Sr2MnRhO6 (No. 87) was studied in DFT (r2SCAN), where its spin-wave stiffness constant D equals 309 meV Å² and its micromagnetic exchange stiffness equals 4.4 pJ/m. Within DFT (r2SCAN), Mg3Fe3O8 (No. 166) is found to have a spin-wave stiffness constant D of 227 meV Å² and a micromagnetic exchange stiffness of 3.7 pJ/m. Cu3FeS4 (I-42m) was studied in DFT (r2SCAN), where its spin-wave stiffness constant D equals 966 meV Å² and its micromagnetic exchange stiffness equals 8.4 pJ/m. Within DFT (r2SCAN), MnFeSi2 (No. 123) is found to have a spin-wave stiffness constant D of 684 meV Å² and a micromagnetic exchange stiffness of 4.5 pJ/m. Pd4Au (No. 71) was studied in DFT (r2SCAN), where its spin-wave stiffness constant D equals 760 meV Å² and its micromagnetic exchange stiffness equals 5.3 pJ/m. Ni2IrCu (No. 65) was studied in DFT (r2SCAN), where its spin-wave stiffness constant D equals 550 meV Å² and its micromagnetic exchange stiffness equals 6.3 pJ/m. AgPdCl2F4 (No. 2) was studied in DFT (r2SCAN), where its spin-wave stiffness constant D equals 102 meV Å² and its micromagnetic exchange stiffness equals 0.31 pJ/m. Hf2CrCo3 (No. 166) was studied in DFT (r2SCAN), where its spin-wave stiffness constant D equals 346 meV Å² and its micromagnetic exchange stiffness equals 8.7 pJ/m.